Computed values

Q: What does r²SCAN give for YNi2Al (space group P63/mmc) (on the lattice of ScNi2Al)?
A: The resistivity from phonons at 300 K (in the basal plane) is 13.81 μΩ cm, the resistivity from phonons at 300 K (along c) is 20.96 μΩ cm, the electron-phonon coupling constant λ is 0.334 and the electrons' mean free path at 300 K is 7.570 nm.

Task: estimate the r²SCAN result for VRuGa (space group I4mm).
Answer: resistivity from phonons at 300 K (in the basal plane) 22.70 μΩ cm, resistivity from phonons at 300 K (along c) 28.61 μΩ cm, electron-phonon coupling constant λ 0.259 and electrons' mean free path at 300 K 7.417 nm